Calculated properties

Formula	Space group	System	Theory	Cell volume per atom [Å3/atom]
Ge3Pt2	Pnma, orthorhombic	uniaxial strain ε = +2.4% along [001]	r²SCAN	18